DFT results

According to transition-state theory on r2SCAN+rVV10, the ligand transfer F* + HfCl4 → Cl* + HfFCl3, which hands Cl to a top Si atom (originally bonded to 3 O and 1 F) on α-cristobalite SiO2(101) with 4.9 F per nm² (1.63 nm² cell) (remark: this method missed its lab check on barriers; a higher saddle may lie on the way) has a log10 of the rate per vacant site in s⁻¹ for barrier crossing from the gas phase, 1 Torr and 150 °C of -7.0, a log10 of the rate per vacant site in s⁻¹ for barrier crossing from the gas phase, 1 Torr and 250 °C of -5.7, a log10 of the rate per vacant site in s⁻¹ for barrier crossing from the gas phase, 1 Torr and 350 °C of -4.7, a common logarithm of the elementary-step rate constant in s⁻¹ at 150 °C, referenced to the adsorbed state of 0.1, a common logarithm of the elementary-step rate constant in s⁻¹ at 250 °C, referenced to the adsorbed state of 2.3 and a common logarithm of the elementary-step rate constant in s⁻¹ at 350 °C, referenced to the adsorbed state of 3.8.